[DFT-r2SCAN] alpha-Al2O3 (space group R-3c, #167), defect pair of C on the Al site and Mg on the Al site, charge +3, C1 symmetry, local vibrational mode: the 3rd highest of 3, mostly of atoms other than the defect's C (remark: the ground state's spin is unsure): share of the mode's kinetic energy (on an O 1.31 Å from the defect's C) = 0.35, share of the mode's kinetic energy (on an O 1.30 Å from the defect's C) = 0.33, share of the mode's kinetic energy (on an O 1.28 Å from the defect's C) = 0.30
[r2SCAN+rVV10] vacancy-compensated La-doped Pca2₁ Hf0.25Zr0.75O2, La on 6.25% of cation sites and vacancies on 1.56% of O sites, stress-free, one quasi-random Zr23Hf7La2O63 cell, uniform polarization reversal with oxygen crossing the cation planes, through Pbcm (remark: this method missed its lab check; real films switch at far lower fields): intrinsic coercive field from the path's steepest slope (forward) = 15.7 MV/cm, intrinsic coercive field from the path's steepest slope (backward) = 14.8 MV/cm
[optB88-vdW//rev-vdW-DF2] HCl* on Al-terminated D0₂₃ (tI16) ZrAl3(110) (remark: the same calculation in rev-vdW-DF2 missed its lab check on binding energies): harmonic free energy of adsorption at 10 Pa (200 °C) = 0.64 eV, harmonic free energy of adsorption at 10 Pa (300 °C) = 0.83 eV, harmonic free energy of adsorption at 10 Pa (400 °C) = 1.01 eV
[DFT-HSE06] w-AlN, defect pair of Hf on the Al site and Si on the Al site, charge +1, spin 1/2, about C1 symmetry, nucleus: Al with 4 N at 1.87 to 1.95 Å, 3.26 Å from the atom with the most spin (remark: sensitive to the k-mesh; rough, as it's sensitive to the k-mesh; the isotropic part lacks core polarization): principal ²⁷Al hyperfine value (smallest in size) = 11.9 MHz, principal ²⁷Al hyperfine value (middle in size) = 12.7 MHz, principal ²⁷Al hyperfine value (largest in size) = 16.0 MHz
[DFT-PBEsol] a 3-atom Pd cluster on Rh(111), lowest form found, unreacted with the surface (remark: the same calculation in r2SCAN+rVV10 missed its lab check): binding energy per atom against isolated adatoms (positive if bound) = 0.28 eV, energy to detach one atom as an isolated adatom = 0.54 eV, energy per atom relative to the bulk metal = 0.44 eV, binding energy per atom against free atoms (positive if bound) = 4.00 eV
[harmonic transition-state theory on r2SCAN+rVV10//rev-vdW-DF2] dissociation step *CNH2 → *NH2 + *C on the (110) facet of CoAl terminated by both Al and Co (remark: the same calculation in rev-vdW-DF2 missed its lab check on barriers; the slab's lower magnetic state isn't used): log10 of the backward rate constant in s⁻¹ (300 °C, per site at unit coverages) = -0.1
[DFT-r2SCAN] OH/H2O (3:1) on GaN(0001), one ligand per top Ga atom, recoil ejection of Ga(OH) from the surface, kick along the outward normal to the group Ga(OH) as a whole, which has 3 Ga-N bonds to the surface and whose Ga lies 2.34 Å below the highest atom, 1.05 nm² cell at 0 K (remark: not checked against measurements): frozen-atom removal energy (to take neutral Ga(OH) far away with every atom frozen) = 7.24 eV
[DFT-PBEsol] w-ZnO:Ca with Ca at 25% of cation sites, (0001) film at -2% biaxial strain, one quasi-random Zn36Ca12O48 cell, single domain (remark: not checked against measurements): elastic constant C11 = 167 GPa, elastic constant C12 = 111 GPa, elastic constant C13 = 101 GPa, elastic constant C33 = 169 GPa, elastic constant C44 = 26 GPa
[DFT-r2SCAN] TiSi (space group Pnma, #62), Ar in an interstitial position, most stable site, Ar next to 3 Ti and 1 Si, host Si displaced off the lattice sites: Bader charge of Ar = -0.31 e, Bader volume of Ar = 15.3 Å³
[PBEsol on HSE06 geometries] c-Si, defect pair of a substitutional Pt atom and Li in an interstitial position, charge 0, spin 1/2, about C1 symmetry (remark: the ground state is unsure): net spin on all the Li atoms = 0.01 electrons, net spin on all the Pt atoms = 0.18 electrons, net spin on all the Si atoms = 0.81 electrons
[transition-state theory with Eckart tunneling on ωB97M-V//ωB97X-D3(BJ)] gas-phase ligand substitution of Nb(CH3)3Cl2 with SiH3N(CH3)2, giving Nb(N(CH3)2)(CH3)2Cl2 and releasing SiH3CH3 (remark: not checked against measurements): log10 of the rate constant in cm³ molecule⁻¹ s⁻¹ (100 °C, high-pressure limit) = -30.0, log10 of the rate constant in cm³ molecule⁻¹ s⁻¹ (200 °C, high-pressure limit) = -27.3, log10 of the rate constant in cm³ molecule⁻¹ s⁻¹ (300 °C, high-pressure limit) = -25.5, log10 of the rate constant in cm³ molecule⁻¹ s⁻¹ (400 °C, high-pressure limit) = -24.2
[DFT-HSE06] interstitial H near the interface of SiO2 on relaxed Si0.25Ge0.75(001), 0.6 Å into the Si0.25Ge0.75 from interface 2, bonded to 2 Si at charge +1, bonded to 1 Si at charge -1 (remark: one site in one model; its rebonding leaves an atom further out short of a bond): net spin moment (charge state -1) = 0.00 μB, length of the H atom's shortest bond, to Si (charge state -1) = 1.508 Å, intrinsic atomic orbital (IAO) charge of the H atom (charge state -1) = -0.17 e
[DFT-HSE06] V_N defect in the interface region of Al2O3 on Al0.25Ga0.75N(0001), 3.5 Å into the Al0.25Ga0.75N from interface 2, the N face, (000-1), of Al0.25Ga0.75N against Al2O3, at a site bonded to 4 Ga, Fermi level at the VBM of Al0.25Ga0.75N, against N2 molecules (remark: one site in one model; not checked against measurements): formation energy (charge +2) = -0.30 eV, formation energy (charge +1) = 0.61 eV, formation energy (charge 0) = 3.96 eV, formation energy (charge -1) = 7.28 eV
[rev-vdW-DF2//r2SCAN+rVV10] Ge(111), with one F on each top Ge atom, etch step (*Ge)3GeF + MeOH(g) → (*Ge)3Ge(OCH3) + HF(g) (MeOH replacing F), 1.25 nm² cell (remark: r2SCAN+rVV10 missed its lab check on barriers): activation barrier (from the adsorbed state) = 0.36 eV, transition-state energy (relative to the separated reactants) = -0.22 eV, reverse barrier (from the adsorbed products) = 0.25 eV, overall barrier (largest rise from any state to a later one, desorption included) = 0.52 eV
[r2SCAN with semicore states] amorphous In-Ga oxide (In:Ga = 1:5), Ga atom (bonded to 5 O at 1.82 to 2.15 Å), defect-free, quenched sample 4 (remark: such values missed their lab check; a learned potential made the glass): quadrupole coupling C_Q of ⁷¹Ga = -28.2 MHz
[PW6B95-D3(BJ)//ωB97X-D3(BJ)] entrance-channel complex of the gas-phase Ta(CH3)3(NH2)Cl + NH3 → Ta(CH3)3(NH2)2 + HCl protolysis, singlet (remark: not checked against measurements): enthalpy at 298 K relative to the separated reactants = -43.9 kJ/mol
[r2SCAN+rVV10] H-free amorphous silicon oxycarbide with 9 at.% C (Si42C10O64 model), reaction Si-O + HBr → Si-Br + H-O of one molecule with one Si-O bond, at one 1.63 Å bond picked as typical, with the attacked Si bonded to 4 O, and the leaving O to 2 Si at an angle of 134° to the bond, with the molecule beside it, before it reacts (remark: the glass is a bond-switching model): Bader charge of the attacked Si = 3.26 e, Bader charge of the leaving O = -1.63 e, Bader charge of the molecule's Br = -0.16 e, Bader charge of the transferred H = 0.19 e
[RPBE//rev-vdW-DF2] splitting of surface-bound H2O2 into 2 surface-bound OH fragments on iridium(111) with a pre-existing chlorine coverage of 7.8 atoms per nm², 1.03 nm² cell (remark: the layer rearranges into a higher form than its reference, and a lower one may exist; the saddle has no imaginary mode on a rigid slab; the search may have missed a lower arrangement of the layer; the saddle is mainly another motion than the bond's breaking; the reactant is unbound in this method, so this means little): activation barrier from the adsorbed reactant = 0.25 eV
[r2SCAN (VASP)] Ag (space group Fm-3m), Hf on Ag's site at the coherent twin boundary on (111): Bader charge of Hf (on the site nearest the fault plane) = 1.6 e, shortest Hf-Ag distance (on the site nearest the fault plane) = 2.909 Å, displacement of Hf off its site (on the site nearest the fault plane) = 0.00 Å, Bader charge of Hf (far from the fault) = 1.6 e, shortest Hf-Ag distance (far from the fault) = 2.908 Å, displacement of Hf off its site (far from the fault) = 0.00 Å
[DFT-PBEsol] α-cristobalite SiO2(101) surface with 4.9 single silanol groups per nm², band of the O-H stretch of OH bonded to Si (one mode per cell) at the reacting site before the step Y-O-H* + HfCl4 → Y-O-HfCl3* + HCl (earlier: YCp3 binds at O-H and loses Cp as CpH, then H2O replaces the grafted group's Cp with OH, releasing CpH (twice)), 1.6 nm² cell (remark: one OH had gained or lost an atom beforehand, which the equation doesn't show): mean length of the stretching bonds = 0.976 Å
[DFT-r2SCAN] hydroxylated monoclinic HfO2(001), with 7.6 bridging OH per nm², then modified (OH replaced by Cl: 1.9 per nm²), recoil ejection of HfCl from the surface, kick along the outward normal to the group HfCl as a whole, which has 5 Hf-O bonds to the surface and whose Hf lies 2.25 Å below the highest atom, 1.06 nm² cell at 0 K (remark: not checked against measurements): frozen-atom removal energy (to take neutral HfCl far away with every atom frozen) = 20.56 eV
[r2SCAN+rVV10//rev-vdW-DF2] reaction Ru(Me-amd)2(CO)2* → Ru(Me-amd)2(CO)* + CO* on Ru(0001) precovered with 23.9 B per nm², 1.59 nm² cell, Me-amd: N,N'-dimethylacetamidinate (remark: the same calculation in rev-vdW-DF2 missed its lab check on clean surfaces' barriers; the barrier may be too high, as the path starts above the reactants' lowest state; the surface itself rearranges; the search may have missed a lower arrangement of the layer): energy of the transition state relative to the gas-phase reactant = 0.07 eV
[G0W0@ωB97X-D3(BJ)//ωB97X-D3(BJ)] gaseous Cr(OH), name: hydroxochromium (remark: not checked against measurements): binding energy of occupied level 7 (counted from the highest, with levels of like energy grouped) = 15.0 eV, binding energy of occupied level 8 (counted from the highest, with levels of like energy grouped) = 28.8 eV
[r2SCAN-D4//ωB97X-D3(BJ)] reactant complex of the gas-phase reaction CoCp(CO) + Si(OH)3(Si(OH)3) → Co(Si(OH)3)2Cp(CO), triplet; second reactant: a molecular model of an oxygen vacancy, which is an Si-Si bond; surface modeled: silica (remark: not checked against measurements): enthalpy at 298 K relative to the separated reactants = -49.8 kJ/mol
[DFT-r2SCAN] sigma-9 (114)[1-10] symmetric tilt grain boundary in bcc Mo containing Li, one solute atom per 0.84 nm² (remark: not checked against measurements): free-surface segregation energy from a substitutional site in bulk Mo (negative if bound) (solute left where the cleavage finds it) = -1.87 eV
[LAK on r2SCAN geometries] amorphous In-Ga-Zn oxide (In:Ga:Zn = 2:1:3), Ga atom (bonded to 4 O; 3.82 Å from the defect) at an O vacancy (charge 0; the missing O was bonded to 1 In and 2 Zn; nearest metals Zn at 1.2 Å, In at 1.8 Å, Zn at 2.5 Å, Zn at 3.3 Å and Zn at 3.3 Å) (remark: such values missed their lab check; a learned potential made the glass): quadrupole coupling C_Q of ⁷¹Ga = -12.5 MHz
[r2SCAN ΔSCF on r2SCAN+rVV10 geometries] hydroxylated wurtzite ZnO(0001) (5.6 bridging OH/nm²), Cl atom (in ClHOSn; bonded to Sn) of the adsorbed product of the step O-SnCl3* + H2O → O-SnCl2(OH)* + HCl (earlier: SnCl4 binds at O-H and loses Cl as HCl), coverage 0.92 per nm² (remark: not checked against measurements; the slab has an unscreened polarization field; the product may have lower forms; less sure, as electrons probably drifted into a level that the hole pulls down): core-level Cl 2p3/2 binding-energy shift (relative to Cl bonded to Sn in gaseous SnCl4) = -4.04 eV, final-state (screening) part of the Cl 2p3/2 shift (relative to Cl bonded to Sn in gaseous SnCl4) = -1.12 eV
[DFT-r2SCAN] m-ZrO2, defect pair of interstitial O and interstitial O, charge -2, C1 symmetry, local vibrational mode: the only one, mainly a stretch of O-O: share of the mode's kinetic energy (on the other of the defect's two O) = 0.50, share of the mode's kinetic energy (on one of the defect's two O) = 0.48
[DFT-r2SCAN] vacancy-compensated Zn-doped Pca2₁ Hf0.5Zr0.5O2, Zn on 3.12% of cation sites and vacancies on 1.56% of O sites, (001) film at 0% biaxial strain, one quasi-random Zr16Hf15ZnO63 cell, uniform polarization reversal with oxygen crossing the cation planes, through Pbcm (remark: not checked against measurements): switching barrier = 155.4 meV per formula unit, energy of the reversed state relative to the start, with the dopants left in place = 0.8 meV per formula unit, spontaneous polarization (half the charge switched along c) = 67.8 μC/cm²
[BEEF-vdW on rescaled rev-vdW-DF2 geometries] Sn in place of one Si atom 0.4 Å below the Si-terminated ZrSi2(021) surface, axes c < a < b (remark: the same calculation in rev-vdW-DF2 missed its lab check on pure metals; reference state: not fully relaxed): segregation energy (from the like site 5.3 Å deep, negative if this site is favored) = -1.18 eV
[PBE0-D3(BJ) on r2SCAN+rVV10 geometries] non-crystalline Hf2Si2O5N2, reaction Si-N + HCl → Si-Cl + H-N of one molecule with one Si-N bond, at one 1.7 Å bond picked for a low transition state, with the attacked Si bonded to 3 O and 1 N, and the leaving N to 2 Si and 2 Hf at angles of 88°, 121° and 142° to the bond (remark: barely checked against measurements; a learned potential made the glass; probably about 0.2 eV too low, to judge by coupled cluster on molecules; the search is unsure in glasses with a metal; the highest of 2 saddles; the attacked bond doesn't fully break): transition-state energy (relative to the free gas and the empty glass) = 0.77 eV
[CCSD(T)//ωB97X-D3(BJ)] cleavage of the Mn(OH)(CO)2–CO bond in gas-phase Mn(OH)(CO)3 (remark: not checked against measurements; some of this molecule's thresholds have a large triples correction; a ground state's spin is unsure; spin-contaminated): bond dissociation energy at 0 K = 1.70 eV